{"compound": "InGa4As2P3", "space_group": "R3m, No. 160", "method": "r²SCAN+SOC", "energy of formation [eV/atom]": -0.45}
{"compound": "Pb5Se4Te", "space_group": "C2/m, No. 12", "method": "DFT (r2SCAN)", "energy of formation [eV/atom]": -0.64}
{"compound": "ZrHf2B6", "space_group": "P6/mmm", "method": "DFT (r2SCAN)", "energy of formation [eV/atom]": -1.08}
{"compound": "TiRh4Al3", "space_group": "P4/mmm", "method": "hybrid DFT (HSE06)", "energy of formation [eV/atom]": -1.29}